Simulation summary

[r2SCAN] Zr₂GeN₄ in #227: magnetic moment = 0.00 μB per atom
[HSEsol] MgSeO4 in Imma: magnetic moment = 0.00 μB per atom
[HSE06] quartz-type GeO₂: magnetic moment = 0.00 μB per atom
[r²SCAN+U] NiCr₂O₇ in #63 (remark: the magnetic order is undecided): magnetic moment = 0.20 μB per atom
[r2SCAN] NaLiTlSb in #129: magnetic moment = 0.00 μB per atom
[HSE06] BaThO₃ in #161: magnetic moment = 0.00 μB per atom
[PBEsol] Ti₄C₃ in #166: magnetic moment = 0.00 μB per atom
[HSE06] ZnInVO4F2 in Pna21: magnetic moment = 0.00 μB per atom
[r2SCAN] Cs₂AuCl in #225: magnetic moment = 0.00 μB per atom
[r2SCAN] Li₄CuAlSi₂ in #115: magnetic moment = 0.00 μB per atom
[r²SCAN+U] Ti₄O₇ in #1: magnetic moment = 0.00 μB per atom
[r²SCAN+U] MgCrRhO₄ in #74: magnetic moment = 0.00 μB per atom